trigonal K2Sb2Al2O7 (space group P-3m1, trigonal), Sn at the Sb position (SnSb), 1 out of 4 by r²SCAN → cell length a 5.684 Å, length of lattice vector c 8.050 Å, average of the 3 shortest interatomic distances from the doping site 1.956 Å, ΔV/V (per-atom volumes) 1.095 %
orthorhombic SrCaC2As4 (space group Pmmm, orthorhombic) by LDA → cell length a 5.344 Å, unit-cell parameter b 5.361 Å, length of lattice vector c 6.868 Å